Task: estimate the r²SCAN+D3(BJ) result for substitutional Bi on the Te site (site 1 of 3) in monoclinic Sr<sub>6</sub>SeTe<sub>5</sub> in C2/m, monoclinic (1 in 15).
Answer: substitution energy 2.94 eV

Q: What does HSE06 give for a neutral Bi vacancy (8-fold site) in tetragonal Ba<sub>5</sub>Bi<sub>2</sub>O<sub>2</sub> in P4/mmm, tetragonal (36-atom cell) (remark: doubtful: the moment doesn't fit the electron count, so bands are partly filled on this k-mesh)?
A: The calculated widest gap near the Fermi level is 0.259 eV, the calculated gap between filled and empty levels is 0.000 eV, the net spin moment of the cell is 0.750 μB and the largest spin moment on one atom is 0.013 μB.

Q: What does PET-OMat-S (machine-learned potential) give for a neutral Be vacancy in monoclinic CsBe<sub>2</sub>I<sub>5</sub> in C2, monoclinic (32-atom cell, from the pure elements)?
A: The formation energy is 2.49 eV.

Q: What does HSE06 give for a neutral Sr vacancy (site 1 of 3) in orthorhombic Sr<sub>5</sub>Tl<sub>3</sub> in Fmmm, orthorhombic (32-atom cell, Tl-rich) (remark: doubtful: it includes the strain energy of another functional's geometry)?
A: The formation energy is 0.73 eV.

Q: What does GAM give for tetragonal Ca<sub>2</sub>AlO<sub>4</sub> in I4/mmm, tetragonal?
A: The density of states within about 0.4 eV of the Fermi level is 0.746 states/eV per atom.

Q: What does LDA give for cubic KLaTa<sub>2</sub>O<sub>6</sub> in Fm-3m, cubic?
A: The density of states within about 0.4 eV of the Fermi level is 0.276 states/eV per atom.

Q: What does HSE06+D3 give for a 2D sheet of monoclinic InRhF<sub>6</sub> in C2/m, monoclinic (2 layers)?
A: The electron affinity is 4.99 eV.

Task: estimate the HSE06 result for the (001) surface of MoCo2 in Cmcm (4.1 Å film) (remark: doubtful: it includes the strain energy of another functional's geometry).
Answer: surface energy 1.02 J/m2

Q: What does PBEsol give for a neutral Te vacancy (site 3 of 3) in trigonal MgZn<sub>5</sub>S<sub>3</sub>Te<sub>3</sub> in P3m1, trigonal (36-atom cell, from the pure elements)?
A: The formation energy is 1.92 eV.

Q: What does mBEEF give for monoclinic Pt<sub>4</sub>CuGa in C2/m, monoclinic?
A: The calculated band gap is 0.00 eV.

Task: estimate the r2SCAN result for tetragonal Ba<sub>2</sub>MgS<sub>2</sub>I<sub>2</sub> in I4/mmm, tetragonal.
Answer: bulk modulus 34 GPa

Q: What does r2SCAN give for substitutional Cu on the Pd site in tetragonal Co<sub>3</sub>Pt<sub>2</sub>Pd<sub>2</sub>Ni in P-4m2, tetragonal (1 in 8)?
A: The substitution energy is 0.24 eV.

Task: estimate the r²SCAN+rVV10 result for a neutral N vacancy in Ti<sub>3</sub>AlN<sub>2</sub> MAX phase (48-atom cell, from the pure elements).
Answer: formation energy 4.05 eV

Q: What does LDA give for a neutral Al-on-P antisite in tetragonal Al<sub>4</sub>PAs<sub>3</sub> in I-42m, tetragonal (64-atom cell) (remark: doubtful: the moment doesn't fit the electron count, so bands are partly filled on this k-mesh)?
A: The net spin moment of the cell is 1.775 μB and the largest spin moment on one atom is 0.509 μB.

Q: What does r²SCAN+SOC give for substitutional Pb on the Mg site in tetragonal SrMg<sub>2</sub>InGe in I4mm, tetragonal (1 in 10)?
A: The substitution energy is 0.92 eV.

Task: estimate the r²SCAN+rVV10 result for substitutional Sn on the Cu site in orthorhombic copper germanate (1 in 6) (remark: not the ground state).
Answer: lattice constant a 8.281 Å, lattice constant b 3.003 Å, lattice constant c 4.787 Å, mean distance from the doped site to its 4 nearest neighbours 2.005 Å and change in volume per atom 2.013 %

Q: What does PBEsol give for orthorhombic CsHg<sub>2</sub>GaSe<sub>4</sub> (001) in I222, orthorhombic (4.6 Å film)?
A: The electron affinity is 3.26 eV.

Q: What does r2SCAN give for substitutional Al on the Si site (site 1 of 3) in orthorhombic NbTi<sub>5</sub>Si<sub>6</sub> in Immm, orthorhombic (1 in 12)?
A: The substitution energy is 0.06 eV.

Task: estimate the r2SCAN result for Pt4NiAg in P4/mmm.
Answer: formation energy -0.07 eV/atom

Task: estimate the r²SCAN+rVV10 result for a neutral Pt vacancy (11-fold site) in tetragonal Pt<sub>5</sub>PbSi in P4/mmm, tetragonal (28-atom cell).
Answer: density of states within about 0.4 eV of the Fermi level 0.219 states/eV per atom

Task: estimate the r2SCAN result for a neutral Cu interstitial in CdZn6S7 in C2 (28-atom cell, from the pure elements).
Answer: formation energy 3.13 eV

Q: What does r²SCAN+rVV10 give for substitutional Se on the S site (site 1 of 4) in triclinic Tl<sub>3</sub>Cu<sub>3</sub>Ta<sub>2</sub>S<sub>8</sub> in P1, triclinic (1 in 16)?
A: The substitution energy is 0.37 eV.

Task: estimate the HSE06 result for monoclinic Sr<sub>3</sub>LaPd<sub>4</sub>As<sub>4</sub> in C2/m, monoclinic (remark: doubtful).
Answer: density of states within about 0.4 eV of the Fermi level 0.289 states/eV per atom and energy of mixing from LaPdAs and SrPdAs in the P63/mmc structure -3.901 meV/atom

Q: What does PBEsol give for monoclinic LaCr<sub>4</sub>Al<sub>8</sub> in C2/m, monoclinic?
A: The lattice constant a is 10.27 Å, the lattice constant b is 8.986 Å and the lattice constant c is 4.984 Å.

Task: estimate the PBEsol+DMFT result for rhombohedral Ti<sub>4</sub>C<sub>3</sub>O in R-3m, rhombohedral.
Answer: largest lasting moment of a d shell in the paramagnet 0.067 μB and largest instantaneous moment of a d shell 1.514 μB

Task: estimate the r2SCAN result for a neutral Sc-on-In antisite in rhombohedral Sc<sub>4</sub>Pd<sub>2</sub>AgIn in R-3m, rhombohedral (32-atom cell) (remark: doubtful: the average over energy may be far from the value at the Fermi level itself, and can even change the other way).
Answer: density of states within about 0.4 eV of the Fermi level 0.797 states/eV per atom

Q: What does r2SCAN give for orthorhombic BaSnS<sub>3</sub> (001) in Pnma, orthorhombic (21.8 Å film)?
A: The electron affinity is 3.74 eV.

Task: estimate the r²SCAN+SOC result for substitutional Ag on the Hf site in rock salt hafnium nitride in Fm-3m, cubic (1 in 27) (remark: doubtful: it includes the strain energy of another functional's geometry).
Answer: substitution energy 4.40 eV

Q: What does r2SCAN give for substitutional Zr on the Pt site in orthorhombic platinum silicide (6.25% Zr)?
A: The density of states within about 0.4 eV of the Fermi level is 0.281 states/eV per atom.

Task: estimate the r2SCAN result for triclinic Ba<sub>2</sub>Ga<sub>2</sub>Al<sub>2</sub>Se<sub>5</sub>S<sub>3</sub> in P1, triclinic.
Answer: volume 28.0 Å³/atom

Q: What does r²SCAN+SOC give for substitutional In on the Si site in tetragonal ditantalum silicide in I4/mcm, tetragonal (1 in 8)?
A: The substitution energy is 3.39 eV.

Task: estimate the HSE06 result for cubic Mg<sub>3</sub>CdSe<sub>4</sub> in P-43m, cubic.
Answer: volume 27.0 Å³/atom